DFT results

amorphous InGaZnO4, O atom (bonded to 1 In and 2 Ga; 3.89 Å from the defect) at interstitial H (charge +1; as a hydroxyl; nearest metals Ga at 2.5 Å, In at 2.6 Å, In at 2.8 Å, Zn at 2.8 Å and Ga at 2.8 Å) by r²SCAN (remark: not checked against measurements; a learned potential made the glass; without the cell's charged background, about 0.2 eV higher per unit of positive charge; with the core hole its sign may differ) -> initial-state O 1s binding energy relative to the average for oxygen in the defect-free film 0.56 eV, initial-state chemical shift of the O 1s XPS binding energy from the same atom's defect-free value 0.00 eV
antipolar orthorhombic (Pbca) ZrO2 with Y on 6.25% of the cation sites and Nb on 6.25% of the cation sites, stress-free, one quasi-random Zr28Y2Nb2O64 cell by r²SCAN+rVV10 (remark: not checked against measurements) -> energy referenced to the polar Pca21 structure -12.9 meV per formula unit
elementary reaction SiI$_{4}$* → SiI$_{3}$* + I* on Si-terminated MoSi$_{2}$(112) (tetragonal phase) at a preadsorbed Si coverage of 7.3 nm⁻², periodic surface cell of 1.24 square nanometres by harmonic transition-state theory on r²SCAN+rVV10//rev-vdW-DF2 (remark: the same calculation in rev-vdW-DF2 missed its lab check on clean surfaces' barriers; the search may have missed a lower arrangement of the layer) -> log10 of the forward rate constant in s⁻¹ at 200 °C 7.2, log10 of the forward rate constant in s⁻¹ at 300 °C 8.2, log10 of the forward rate constant in s⁻¹ at 400 °C 8.9, common logarithm of the reaction probability per molecule striking the surface from the gas at 300 °C -1.8
dried non-crystalline SiO$_{2}$ with strained, surface-exposed Si and free OH at an areal density of 1.4 nm⁻², surface Si atom (bonded to 4 O, and to O of the adsorbate; 1.5 Å below the adsorbate-free surface's top heavy atom) beside intact adsorbed iPrOH, θ = 0.69 nm⁻² by r²SCAN ΔSCF on r²SCAN+rVV10 geometries (remark: its lab check passed, but had no case like this; one small patch, and a learned potential made the glass; the surface is metastable, as it has a lower form; at best metastable, as a reacted form is lower) -> E$_{B}$(Si 2p3/2) (adsorbate-free surface E$_{vac}$ = 0, calibrated to one experimental line) 109.57 eV, Si 2p3/2 BE shift from the substrate signal 0.76 eV, initial-state contribution to the Si 2p3/2 core-level shift relative to the substrate peak 0.94 eV, ΔBE_final(Si 2p3/2) vs. substrate peak -0.18 eV
cubic C [Fd$\bar{3}$m, no. 227], Ga substitutional (Ga$_{\mathrm{C}}$), q = -1, no scattering by free electrons or holes by PBEsol (partly with r²SCAN force constants) + T-matrix and Boltzmann transport (remark: the same calculation in r2SCAN missed its lab check on dopants that give free carriers; rough, as it's largely extrapolated to long waves) -> phonon thermal conductivity at 300 K and a defect density of 1 × 10²¹ cm⁻³ 170 W m⁻¹ K⁻¹
wet-etch step in which H$_{3}$PO$_{4}$ in water breaks the Ga-O bond of the Ga$_{2}$O$_{3}$ cluster model Ga(OH)F(H$_{2}$O)-OGa(OH)$_{2}$(H$_{2}$O), 3 additional explicit water molecules, 1 M etchant, pathway in which the metal first binds the incoming group by ωB97M-V/SMD//B3LYP-D4 (remark: this method missed its lab check; the change with temperature is unreliable; the metal has fewer neighbors than in many solids, so may react far more easily than its film; the metal may hold too few waters; ωB97M-V's barriers on metals are below measured ones; forms with a further bridge, which can be much lower, were left out) -> maximum Gibbs energy rise from the reactants or any minimum to a later transition state at 80 °C 51.3 kJ/mol, log10 of the Eyring rate constant per bond (s⁻¹) at 80 °C and 1 M etchant 5.3, maximum Gibbs energy rise from the reactants or any minimum to a later transition state at 160 °C 52.3 kJ/mol, log10 of the Eyring rate constant per bond (s⁻¹) at 160 °C and 1 M etchant 6.7
a-HfO$_{2}$ (6.7 OH/nm²), reaction Hf(NMe2)4 → HfC8H24N4(H)* (in which the surface's O-H bond parts, with what it took from the surface in brackets; Hf(NMe2)4 = tetrakis(dimethylamido)hafnium) at a full inhibitor layer of benzenethiol (bound by PhSH + OH* → C6H5S* + H2O; 4.2 per nm²), less one molecule per cell,, at a gas pressure of 10 Pa, in a 1.19 nm² simulation cell by transition-state theory on HSE06-D3(BJ)//r²SCAN+rVV10 (remark: not checked against measurements; an unconfirmed saddle; one patch of a glass that a learned potential made; the product can fall back, so it assumes a further step that takes 1 s; with estimated vibrations) -> log10 of the site-normalized net reaction rate in s⁻¹ at 150 °C, with competing channels neglected -3.2, log10 of the site-normalized net reaction rate in s⁻¹ at 250 °C, with competing channels neglected -6.6, log10 of the site-normalized net reaction rate in s⁻¹ at 350 °C, with competing channels neglected -8.8
the gas-phase reaction Al(CH3)ClF → AlF + CH3Cl by transition-state theory on PBE0-D3(BJ) with Lindemann falloff (remark: the same calculation in ωB97M-V missed its lab check on main-group rates; a bond opens before this saddle, over an unknown barrier) -> log k upper limit (base 10, k in s⁻¹) at 300 °C and 100 Pa N$_{2}$ -24.7
H-covered Si(110), neutral Te atom on Si's site, 1.25 nm² cell by RPBE//r²SCAN+rVV10 (remark: r2SCAN+rVV10 missed its lab check; includes a rearrangement of the surface) -> E$_{seg}$ (layer 6 → layer 2), negative if favorable -0.30 eV
Mn at the Σ5 (310)[001] symmetric tilt boundary in body-centred cubic Mo, replacing Mo, 6.37 solute atoms per nm² by LDA (remark: the functionals differ on the solute's moment) -> magnetic moment of the Mn solute 1.19 Bohr magnetons
gas-phase dissociation Se(OMe)2 → Se(OMe) + OCH3 by PBE0-D3(BJ)//ωB97X-D3(BJ) (remark: not checked against measurements) -> bond strength (BDE, 0 K) 2.27 eV
wurtzite GaN with Zn on 12.5% of the cation sites and Ti on 12.5% of the cation sites, stress-free, one quasi-random Ga36Zn6Ti6N48 cell, uniform polarization reversal through the layered hexagonal structure by HSE06 on r²SCAN+rVV10 geometries (remark: not checked against measurements) -> polarization reversal barrier 335.9 meV per formula unit
clean Ru(0001) surface, reaction Hf(NMe2)4 → C8H23HfN4* + H* (by C-H scission; Hf(NMe2)4 = tetrakis(dimethylamido)hafnium) at a full inhibitor layer of hexanethiol (bound by HexSH → C6H13S* + ½ H2; 5.7 per nm²), less one molecule per cell,, at a gas pressure of 10 Pa, in a 1.57 nm² simulation cell by transition-state theory on r²SCAN+rVV10 (remark: not checked against measurements; from a constrained structure, not a true saddle; with estimated vibrations) -> Arrhenius activation energy at 250 °C, relative to the adsorbed state 3.56 eV, log₁₀ of the Arrhenius prefactor for the surface reaction starting from the adsorbed state, in s⁻¹, at 250 °C 8.6, base-10 logarithm of the unimolecular rate constant from the adsorbed state in s⁻¹ at 250 °C -25.7, base-10 logarithm of the reactive sticking coefficient, 250 °C -39.0
5-layer stack of WS2 in AbA BcB CbC BcB CbC stacking, bottom-up stacking notation, uppercase anions by HSE06-D3(BJ) on r²SCAN+rVV10 geometries (remark: not checked against measurements) -> electrostatic potential step Δφ across the slab (vacuum above minus below) -48.8 mV, OOP 2D polarization (positive when pointing up) -0.432 pC/m
Cl-terminated Si(001)-(2×1) except at the reaction site, reaction Si2H6(g) → Si2H5* + H* (dissociative adsorption) at the two atoms of one dimer (bare Si and bare Si), 2.36 nm² simulation cell by RPBE//r²SCAN+rVV10 (remark: not checked against measurements) -> adsorption energy before reaction (negative if bound) -0.01 eV, ΔE$_{rxn}$ from the separated reactants to the product -1.55 eV
clean Pt(111) surface, reaction HfCl4 → HfCl3* + Cl* at a full inhibitor layer of bis(dimethylamino)dimethylsilane (bound by SiMe2(NMe2)2 → SiC6H17N2* + ½ H2; 1.2 per nm²), less one molecule per cell,, 1.67 nm² periodic slab model by r²SCAN+rVV10 (remark: an unconfirmed saddle) -> reacting Hf-Cl distance at the transition state 4.07 Å, reacting Cl-Pt distance at the transition state 2.32 Å
In$_{2}$O$_{3}$ in the amorphous phase, In atom (bonded to 6 O at 2.06 to 2.51 Å), undefected host, quenched structure no. 3 by LAK on r²SCAN geometries (remark: such values missed their lab check, which had only other elements; a learned potential made the glass) -> C_Q(¹¹⁵In) 257 MHz
cubic W [Im$\bar{3}$m, no. 229], free-standing 0.67 nm thick (110) film, 3 atomic planes, ordered array of 7 Cl adatoms per nm² on the upper surface, at 300 K, current flow in the [001] direction by PBEsol on rescaled r²SCAN geometries (remark: not checked against measurements; the adsorbed atoms are so close that they probably repel and overlap) -> ballistic conductance per unit width at E − E$_{F}$ = -0.2 eV 8.51 G₀/nm, ballistic conductance per unit width at E − E$_{F}$ = -0.1 eV 8.22 G₀/nm, ballistic conductance per unit width at E − E$_{F}$ = +0.1 eV 8.49 G₀/nm, ballistic conductance per unit width at E − E$_{F}$ = +0.2 eV 8.23 G₀/nm
formation of Rh* and F* from RhF* on the Rh(111) surface with B preadsorbed at an areal density of 23.8 nm⁻², periodic surface cell of 1.01 square nanometres by harmonic transition-state theory on rev-vdW-DF2 (remark: this method missed its lab check on clean surfaces' barriers; the surface itself rearranges; a bond is so stretched that an adsorbate may be little more than its pieces; the layer rearranges into a lower form than its reference; the layer has a lower arrangement that the search missed; the saddle has no imaginary mode on a rigid slab; counts from the reactant's rearranged layer) -> log10 of the forward rate constant in s⁻¹ at 200 °C 10.7, log10 of the forward rate constant in s⁻¹ at 300 °C 11.0, log10 of the forward rate constant in s⁻¹ at 400 °C 11.3
Ru at an Ni site in a-Ni$_{55}$W$_{45}$, averaged over sites by RPBE on r²SCAN geometries (remark: not checked against measurements; a learned potential made the glass) -> energy of substitution with Ru and Ni chemical potentials taken from the bulk elements 0.13 eV
a-In–Ga–Zn–O with cation ratio In:Ga:Zn = 2:1:1, In atom (bonded to 4 O at 1.99 to 2.09 Å), undefected host, quenched structure no. 5 by r²SCAN with semicore states (remark: such values missed their lab check, which had only other elements; a learned potential made the glass) -> C_Q(¹¹⁵In) -228 MHz
asymmetric 43.2° grain boundary (5 -8 4)/(-10 -2 1) (Σ35) in L12 Al3Sc by r²SCAN -> areal excess volume 0.53 Å, minimum Al-Al internuclear distance 2.50 Å, min. Al-Sc interatomic distance, d$_{min}$ 2.66 Å, minimum Sc-Sc internuclear distance 3.19 Å
V_O with 2 added H near the a-HfO$_{2}$/a-In$_{3}$GaZn$_{2}$O$_{8}$ interface, z = 2.9 Å into amorphous In$_{3}$GaZn$_{2}$O$_{8}$, with z = 0 at interface 1 by r²SCAN (remark: one site in one model; includes a wider rearrangement of the stack; a lower structure may be missing; the passivant doesn't stay bonded at the defect; not checked against measurements) -> reaction energy of passivation with H$_{2}$ as the atomic reservoir, E$_{F}$ at midgap of amorphous In$_{3}$GaZn$_{2}$O$_{8}$ (negative if exothermic) -1.55 eV
one H2O molecule on free-standing pristine monolayer InSe by transition-state theory on rev-vdW-DF2 on r²SCAN+rVV10 geometries (remark: not checked against measurements; bonds of the sheet break open; rough, by a factor of ten or more; no tunnelling) -> log10 of the permeation rate per pore in s⁻¹ from the gas at 1 bar and 25 °C -23.9, log10 of the permeation rate per pore in s⁻¹ from the gas at 1 bar and 400 °C -8.1